{"formula": "intermetallic Ti2MnPt", "sg": "Fm-3m", "xc": "r²SCAN", "site-projected magnetic moment of Ti [Bohr magnetons]": -0.74, "site-projected magnetic moment of Mn [Bohr magnetons]": 2.86, "site-projected magnetic moment of Pt [Bohr magnetons]": 0.18}
{"formula": "C24H34N4O6", "sg": "P-1", "xc": "r²SCAN+rVV10", "V/N [Å³/atom]": 8.2}
{"formula": "La8Bi3SbTe4", "sg": "R-3m", "xc": "r²SCAN+rVV10", "centroid of the occupied Bi 6p PDOS (E_F = 0) [eV]": -2.34, "per-atom electron population of the occupied Sb(5s) states": 1.5, "centroid of the occupied Sb 5s PDOS (E_F = 0) [eV]": -9.31, "per-atom electron population of the occupied Sb(5p) states": 3.7, "centroid of the occupied Sb 5p PDOS (E_F = 0) [eV]": -2.47, "per-atom electron population of the occupied Te(5s) states": 1.6}
{"formula": "CsBa2US5 (cesium barium uranium sulfide)", "sg": "Immm", "xc": "r²SCAN+rVV10", "centre of gravity of the occupied U 5f states with respect to the top of the valence band [eV]": -0.93, "per-atom electron population of the occupied S(3p) states": 4.9, "centre of gravity of the occupied S 3p states with respect to the top of the valence band [eV]": -1.76}
{"formula": "Mg2Sb (magnesium antimonide)", "sg": "I4/mmm", "xc": "r²SCAN", "minimum magnesium–antimony bond distance d_min [Å]": 2.90}
{"formula": "Y6C2TeSe3", "sg": "C2/m", "xc": "r²SCAN", "lightness (L*)": 58, "CIELAB a*": 3, "CIELAB b*": -3, "chroma (C*_ab)": 4}
{"formula": "Al2Ti5C3 MAX phase", "xc": "r²SCAN", "reflectivity at 450 nm [%]": 48, "reflectivity at 550 nm [%]": 45, "reflectivity at 633 nm [%]": 46, "reflectivity at 650 nm [%]": 46}
{"formula": "Pu2Ir3Si (plutonium iridium silicide)", "sg": "R-3m", "xc": "r²SCAN", "largest sphere-integrated spin magnetisation [Bohr magnetons]": 4.40}